DFT results

Compound	Space group	Case	Functional	Remark	Result
amorphous Ga-Zn oxide (Ga:Zn = 2:1)	-	O atom (bonded to 2 Ga and 1 Zn; 3.07 Å from the defect) at interstitial H (charge -1; as a hydroxyl; nearest metals Ga at 2.2 Å, Ga at 2.2 Å, Zn at 2.4 Å, Ga at 2.9 Å and Ga at 3.1 Å)	HSE06 on r2SCAN geometries	such values missed their lab check; a learned potential made the glass; metals trap two of the electrons	electric quadrupole coupling constant C_Q of the O-17 nucleus 6.00 MHz
HfN	Fm-3m	Sb on Hf's site, rich limits set by the pure elements or spontaneous vacancies, ignoring other compounds	PBEsol on r2SCAN geometries	not checked against measurements	solution energy of Sb under Hf-rich conditions, relative to bulk Sb 6.85 eV; solution energy of Sb under N-rich conditions, relative to bulk Sb 4.95 eV
monolayer of MoS2, then modified (S replaced by F: 1.4 per nm²)	-	recoil ejection of MoF from the surface, kick along the outward normal to the group MoF as a whole with ligands that it shared with its neighbours, which has 5 Mo-S and 2 F-Mo bonds to the surface and whose Mo lies 1.58 Å below the highest atom, 1.40 nm² cell at 0 K, one trajectory after a recoil of 15.72 eV	r2SCAN molecular dynamics	-	sum of the sphere-projected local magnetic moments on the MoF at 10.24 fs 0.00 Bohr magnetons; sum of the sphere-projected local magnetic moments on the MoF at 22.61 fs 1.23 Bohr magnetons; sum of the sphere-projected local magnetic moments on the MoF at 40.31 fs 2.38 Bohr magnetons; sum of the sphere-projected local magnetic moments on the MoF at 54.83 fs 2.64 Bohr magnetons; sum of the sphere-projected local magnetic moments on the MoF at 73.6 fs 2.74 Bohr magnetons; sum of the sphere-projected local magnetic moments on the MoF at 91.1 fs 2.59 Bohr magnetons
oxygen vacancy (V_O) in the vicinity of the SiO₂/GaN(11̄00) interface	-	a-SiO₂, distance to interface 1: 2.3 Å, site coordination: 2 Si, EF = E_VBM(GaN), reference: O₂ molecule	HSE06 hybrid DFT	one site in one model; not checked against measurements	E_f (q = +2) 2.60 eV; E_f (q = +1) 4.50 eV; E_f (q = 0) 5.42 eV
the gas-phase dissociative electron attachment e⁻ + NbCl5(py) → NbCl4(py)⁻ + Cl	-	py: pyridine	r2SCAN-D4//ωB97X-D3(BJ)	not checked against measurements	thermodynamic threshold (T = 0 K) 1.01 eV
amorphous gallium-zinc oxide (5:1 Ga:Zn)	-	Ga atom (bonded to 4 O; 3.67 Å from the defect) at interstitial H (charge +1; as a hydroxyl; nearest metals Ga at 2.4 Å, Zn at 2.5 Å, Zn at 2.5 Å, Ga at 2.6 Å and Ga at 2.8 Å)	r2SCAN meta-GGA	not checked against measurements; a learned potential made the glass; without the cell's charged background, about 0.2 eV higher per unit of positive charge; with the core hole its sign may differ	Ga 1s binding energy shift without final-state effects, relative to the Ga average in the defect-free film 0.34 eV; defect-induced initial-state shift in the Ga 1s binding energy of the same atom 0.09 eV
Cu at the Σ9 symmetric tilt GB in fcc Ir with boundary plane (221) and tilt axis [11̄0]	-	on Ir sites, solute coverage 4.51 atoms/nm²	r2SCAN + Landauer transport	this method missed its lab check on pure metals' clean boundaries; may not be converged	segregation-induced change in GB specific resistance 0.102 fΩ m²; RA product 0.736 fΩ m²; mean reflection coefficient for electrons 59.0 %; area-normalised Landauer conductance, G/A 0.8015 ×10¹⁵ S/m²
c(4×4)α reconstruction of clean GaAs(001)	-	reaction CCl4(g) → CCl3* + Cl* (dissociative adsorption; CCl3 goes to the As atom and Cl to the Ga atom) at the two atoms of one dimer (bare Ga and bare As), at the center dimer of a dimer block, 1.28 nm² supercell	transition-state theory on RPBE//r2SCAN+rVV10	r2SCAN+rVV10 missed its lab check on barriers	log₁₀ of the rate of crossing the barrier from the gas, per free site, in s⁻¹, at p = 1 Torr and T = 400 °C -1.4; log₁₀ of the rate of crossing the barrier from the gas, per free site, in s⁻¹, at p = 1 Torr and T = 550 °C -0.6; log₁₀ of the rate of crossing the barrier from the gas, per free site, in s⁻¹, at p = 1 Torr and T = 700 °C -0.1
amorphous indium-gallium oxide (1:2 In:Ga)	-	Ga atom (bonded to 4 O; 2.61 Å from the defect) at interstitial H (charge -1; as a hydroxyl; nearest metals Ga at 2.4 Å, Ga at 2.6 Å, In at 2.7 Å, Ga at 2.9 Å and In at 2.9 Å)	r2SCAN meta-GGA	not checked against measurements; a learned potential made the glass; metals trap two of the electrons, and in HSE06 such forms are almost never as stable as charge +1; includes a lasting rearrangement of the glass; without the cell's charged background, about 0.2 eV higher per unit of positive charge; with the core hole its sign may differ	Ga 1s binding energy shift without final-state effects, relative to the Ga average in the defect-free film 0.12 eV; defect-induced initial-state shift in the Ga 1s binding energy of the same atom 0.06 eV
amorphous indium-zinc oxide (5:1 In:Zn)	-	O atom (bonded to 3 In; to 3 In and 1 Zn without the defect; 3.71 Å from the defect) at an O vacancy holding one H (charge +1; as H on metal; the missing O was bonded to 1 In and 2 Zn; nearest metals Zn at 1.8 Å, Zn at 1.9 Å, In at 2.0 Å, In at 3.2 Å and In at 3.7 Å)	LAK on r2SCAN geometries	such values missed their lab check; a learned potential made the glass	electric quadrupole coupling constant C_Q of the O-17 nucleus 5.01 MHz
gaseous Mo(OOH)Br3	-	-	PBE0-D3(BJ)//ωB97X-D3(BJ)	the singlet is spin-contaminated, so the true gap may be twice this	energy of the singlet state with respect to the triplet state 33.6 kJ mol⁻¹
clean Si(001)-2×1, strained by −3.0% in its plane	-	neutral In atom on Si's site, 2.22 nm² cell	HSE06-D3(BJ)//r2SCAN+rVV10	r2SCAN+rVV10 missed its lab check; its electronic state is in doubt; may include the trapping of the dopant's carrier	ΔE(9→top), negative when favorable -1.56 eV; energy of the atom in the second layer relative to the ninth layer -0.96 eV; segregation energy to the 3rd atomic layer from the 9th, between the dimer rows (negative = energetically favored) -0.52 eV; segregation energy from layer 9 to layer 3 (beneath a dimer row), negative if favorable -0.89 eV; ΔE(9→4) between dimer rows, negative when favorable -0.40 eV; E_seg, 9th → 6th layer (negative if favorable) -0.08 eV
diamond cubic Si	Fd-3m	Ga on Si's site next to interstitial Mn, charge +1, spin 5/2, about C3v symmetry, nucleus: Si with 4 Si at 2.35 to 2.36 Å, 4.62 Å from the atom with the most spin, mean of 3 alike	HSE06 hybrid DFT	-	spin density integrated over the atom's Voronoi cell 0.007 electrons; s-orbital spin population in the atom's PAW sphere 0.001 electrons; local p-channel spin population (PAW-sphere projection) 0.002 electrons
initially clean Nb(110) after adsorption of 6.5 N atoms per nm²	-	surface area of 0.92 nm² per cell	r2SCAN+rVV10	a rebuilt layer, which a real surface needn't reach; this method missed its lab check on level shifts	WF 4.20 eV; work function change relative to the unmodified surface -0.49 eV
4H-SiC(112̄0) with 7.5 HF nm⁻² adsorbed on the initially clean surface	-	reaction HF(g) → HF(surface, split or whole), surface area of 1.07 nm² per cell	RPBE//r2SCAN+rVV10	r2SCAN+rVV10 missed its lab check on metals	mean reaction energy between zero coverage and this coverage -3.40 eV; mean ΔE_rxn from 3.7 nm⁻² up to this coverage -3.36 eV
HfO₂ (hafnium oxide)	#29	C_O center, 4-coordinate O site, mean O–Hf bond length 2.18 Å, spin-only moments 1 μB (charge -1) and 0 μB (charge -2)	r2SCAN + one-dimensional multiphonon theory with HSE06 coupling	from an extrapolated curve; other routes probably dominate; such values missed their lab check badly, and real capture can be far faster	direct multiphonon hole capture cross-section at 300 K, charge state -2 2e-19 cm²